Simulation summary

Task: estimate the HSE06 result for Ge substituting for C (site 1 of 2) in Na2Ca2C3O9 (Amm2) (1 in 6) (remark: doubtful).
Answer: energy of substitution 1.83 eV

Task: estimate the PBEsol result for a nickel atom occupying an indium lattice site (site 1 of 2) in bixbyite In2O3 (Ia-3) (1 in every 16 substituted) (remark: doubtful).
Answer: energy of substitution 3.07 eV

Q: What does PBEsol give for Zr substituting for U in UFeC2 (P4/nmm) (1 in 8)?
A: The energy of substitution is -1.00 eV.

Task: estimate the SevenNet-0 (machine-learned potential) result for a beryllium atom occupying a silicon lattice site in β-Sr2SiO4 (P21/c) (1 in every 4 substituted).
Answer: energy of substitution 5.66 eV

Q: What does HSE06 give for a phosphorus atom occupying a tellurium lattice site in As3 Sc4 Te1 (Cmmm) (1 in every 4 substituted)?
A: The energy of substitution is -0.77 eV.

Task: estimate the MACE-MPA-0 (machine-learned potential) result for an iodine atom occupying a chlorine lattice site (2-fold site) in Cl3 Cs1 Sr1 (P4/mbm) (1 in every 18 substituted).
Answer: energy of substitution 1.13 eV

Q: What does r2SCAN-L give for a sodium atom occupying a calcium lattice site in Ca1 O4 Sc2 (Cmcm) (1 in every 6 substituted) (remark: doubtful: it includes the strain energy of another functional's geometry)?
A: The energy of substitution is 4.53 eV.

Q: What does PBEsol give for a copper atom occupying a silver lattice site in Ag2 La1 Pd4 (I4/mmm) (1 in every 8 substituted)?
A: The energy of substitution is 0.03 eV.